DFT results

crystal	symmetry	case	method	remark	net magnetic moment μ [μB per atom]
Y3TiN	Pm-3m, no. 221	-	DFT (LDA)	-	0.3
BaPbMnZn2As2O2	I4mm, no. 107	-	DFT-HSE06	doubtful: the k-mesh, or the interpolation on it, may be too coarse	0.6
FeNbGe2	Pmmn, no. 59	spins up-up-down-down	DFT-r2SCAN	-	0.0
Fe5CoPd2Ni2	P4/mmm, no. 123	-1% biaxial strain in the (001) plane	HISS	-	2.0
WFeIr6	P4/mmm, no. 123	-	DFT-HSE06	-	0.0
Co5Cu	P2/m, no. 10	+3% biaxial strain in the (010) plane, other dimensions held	DFT-PBEsol	-	1.4
TaTi2O6	P-31m, no. 162	P-31m order with 67% unlike pairs	DFT-PBEsol	-	0.1
ScCr2Si2	I4/mmm, no. 139	-	r²SCAN+SOC	not the ground state; doubtful	0.3
MnFe3Co2Pt4	Pmm2	on the lattice of MnFe3Co2Ni4	DFT-r2SCAN	-	1.7
BaPbUCoO6	P4/nmm, no. 129	-	TM	doubtful	0.3
C14H8Fe2N6O4S4	P-1	at 2 GPa	TM	-	0.1
Co3N	P6322	+0.8% biaxial strain in the (10-10) plane	DFT-HSE06	-	1.0
C14H24N2NiO15P4	C2/c, no. 15	at 2 GPa	DD-r²SCANH	-	0.0
VOF2 (vanadium(IV) oxyfluoride)	Imm2, no. 44	spins up-up-down-down	rev-vdW-DF2	-	0.0
Ge2MnTe4	R-3m, no. 166	-	r²SCAN+rVV10	-	0.5
WV3S2Se6	P3m1, no. 156	on the lattice of WMo3S2Se6	r²SCAN+rVV10	-	0.2